| compound | symmetry | theory | result | experimental value |
|---|---|---|---|---|
| SrCd2I6 | P-3m1 | r²SCAN | density 4.83 g/cm³; energy above the convex hull of competing phases 26 meV per atom; cohesive energy 2.39 eV atom⁻¹ | - |
| BaThO₃ | Imma | PBE0 | calculated VBM–CBM gap 5.85 eV | - |
| BaCdSi | P6₃/mmc | r²SCAN | volume 29.9 Å³/atom | - |
| La2MgBi2I2 | R-3m | r²SCAN | ion-clamped dielectric constant (r²SCAN) 8.48 | - |
| RbBr₂ | I4/mmm | r²SCAN+rVV10 | calculated VBM–CBM gap 2.07 eV | - |
| PbFeO(BO₃) | Pnma | r²SCAN+U | density 6.32 g/cm³; energy above the convex hull of competing phases -5 meV per atom | - |
| Y₃NCl₆ | P-1 | r²SCAN+rVV10 | volume 23.8 Å³/atom | - |
| MnIrGa | P3m1 | PBE | magnetic moment 0.00 Bohr magnetons per atom | - |
| CoF₃ | P4₂/mnm | r²SCAN+U | density 4.02 g/cm³ | CoF3 (phase not stated): density 3.88 g/cm³ (hexagonal crystals) |
| CoIrBe₂ | Fm-3m | r²SCAN | ΔEf -0.42 eV atom⁻¹ | - |
| CaAl₂P₂ | P6₃/mmc | r²SCAN | volume 21.3 Å³/atom | - |
| V₂O₃F₄ | P1 | r²SCAN+U | density 2.77 g/cm³; energy above the convex hull of competing phases 42 meV per atom | - |
| Na4EuSi2Te6 | C2 | PBE | magnetic moment 0.54 Bohr magnetons per atom | - |
| SrBiI | P4/nmm | r²SCAN | bulk modulus B0 32 GPa | - |
| CsZnAlSe₃ | P222₁ | HSE06 | calculated VBM–CBM gap 2.56 eV | - |
| Rh₃PdHg₄Tl₂ | I4/mcm | r²SCAN | volume 19.7 Å³/atom | - |
| monoclinic Cu₂GeS₃ | - | r²SCAN | ΔEf -0.40 eV atom⁻¹ | formation enthalpy -213.7 kJ/mol (298 K, EMF) |
| CaZr₂N₂ | R-3m | r²SCAN | ΔEf -1.37 eV atom⁻¹ | - |
| ordered Cs₀.₅Rb₀.₅ScCl₃ | P6₃/mmc | HSE06 | calculated lowest direct bandgap 0.95 eV | - |
| ZrZn₂ | P6/mmm | PBE | density 7.08 g/cm³; energy above the convex hull of competing phases -14 meV per atom; cohesive energy 3.11 eV atom⁻¹; density of states at the Fermi level 0.85 per eV per atom | ZrZn2 (cubic, Fd-3m): density 7.16 g/cm³ |
| AgCuBr₂ | I-42d | DD-r²SCANH with spin-orbit coupling | calculated VBM–CBM gap 2.51 eV | - |
| PdGa2S4 | C2/m | r²SCAN+rVV10 | density 4.58 g/cm³; energy above the convex hull of competing phases 82 meV per atom; cohesive energy 3.89 eV atom⁻¹ | - |
| ordered Na₀.₅Li₁.₅SO₄ | R-3m | HSE06 | calculated lowest direct bandgap 7.69 eV; density 2.92 g/cm³ | - |
| KB₆ | Pm-3m | PBE | magnetic moment 0.00 Bohr magnetons per atom | - |